Computed values

a 3-atom Al cluster on α-cristobalite SiO2(101) with 4.9 F per nm², unreacted with the surface by rev-vdW-DF2 (remark: the same calculation in r2SCAN+rVV10 missed its lab check; rests on an intact structure that is metastable against reacting with the surface) => energy of the heaped or upright form less the flat-lying form 0.12 eV
Cu3 cluster adsorbed on clean TiN(100), unreacted with the surface by RPBE (remark: the same calculation in r2SCAN+rVV10 missed its lab check) => energy of the heaped or upright form less the flat-lying form -0.10 eV
Ag_4 cluster adsorbed on W(110), unreacted with the surface by r2SCAN+rVV10 (remark: this method missed its lab check) => energy of the heaped or upright form less the flat-lying form 1.00 eV
Ru4 cluster adsorbed on clean TiC(100), unreacted with the surface by r2SCAN+rVV10 (remark: this method missed its lab check; a much lower form may have been missed; its magnetic state differs between methods) => energy of the heaped or upright form less the flat-lying form 2.91 eV